Simulation summary

formula, space group, system, functional, remark, result
In₂Ga₃P₂Sb₃, Cm, -, r2SCAN, -, theoretical smallest direct gap 0.270 eV
CuAsO2, P-1, "sheet, 3 layers", PBEsol+D3(BJ), -, theoretical smallest direct gap 1.416 eV
Pb₂ZnO₂Cl₂, C2/m, "nanosheet, 2 layers", LDA, -, theoretical smallest direct gap 2.619 eV
MgSO4, I41/amd, "(110) surface, 9.3 Å film", HSE06, -, theoretical smallest direct gap 7.119 eV
KNaC2, Pnma, "(010) surface, 8.2 Å film", HSE06, -, theoretical smallest direct gap 4.572 eV
(11-20) In₅N₂PAs₂ surface, R3m, 3.9 Å film, PBEsol, -, theoretical smallest direct gap 1.389 eV
MgZn2SSe2, P3m1, -, HSE06, -, theoretical smallest direct gap 2.584 eV
(100) HgZnSeTe surface, Pmn2₁, 8.5 Å film, N12-SX, -, theoretical smallest direct gap 1.870 eV
AuAlS₂, P2/c, -, r²SCAN+rVV10, -, theoretical smallest direct gap 1.619 eV
(100) LaAuO₃ surface, P2₁/m, 11.4 Å film, HSEsol, -, theoretical smallest direct gap 3.294 eV
(001) ScAsSe surface, Pnma, 13.6 Å film, HISS, -, theoretical smallest direct gap 1.320 eV
(001) Y₆NiBr₁₀ surface, P-1, 8.3 Å film, HSE06, -, theoretical smallest direct gap 1.372 eV
NaBTiO4, I-4, "(100) surface, 7.4 Å film", HISS, -, theoretical smallest direct gap 3.002 eV
Mg₂BrI₃, Pm, "nanosheet, 3 layers", HSEsol, -, theoretical smallest direct gap 4.507 eV
(11-20) CsNaCd₂Sb₂ surface, P-3m1, 12.1 Å film, r²SCAN+D3(BJ)-ATM, -, theoretical smallest direct gap 0.784 eV
sodium aurate (NaAuO₂), Cmcm, "(100) surface, 9.0 Å film", HSE06, -, theoretical smallest direct gap 3.019 eV
Sr2AsCl, R-3m, -, TASK, -, theoretical smallest direct gap 2.775 eV
sodium carbodiimide (Na₂CN₂), C2/m, "(100) surface, 7.1 Å film", PBEsol, -, theoretical smallest direct gap 2.521 eV
HfSnPtS6, P312, -, HISS, -, theoretical smallest direct gap 2.746 eV; hole mass (harmonic mean over directions) 1.097 m_e
LiPoO2Br, P21/m, "(010) surface, 8.2 Å film", r²SCAN+rVV10, -, theoretical smallest direct gap 3.188 eV
lithium cadmium borate (LiCdBO₃), P-1, "(110) surface, 4.4 Å film", HSEsol, -, theoretical smallest direct gap 4.045 eV
tribarium tungstate (Ba₃WO₆), C2/m, -, r2SCAN, -, theoretical smallest direct gap 3.463 eV
arsenopyrite-type rhodium diantimonide, -, -, PBEsol, doubtful: the gap is so narrow that the bands may be crossed or inverted, theoretical smallest direct gap 0.200 eV
(11-20) SrHOBr surface, P6₃mc, 4.1 Å film, r2SCAN, -, theoretical smallest direct gap 4.859 eV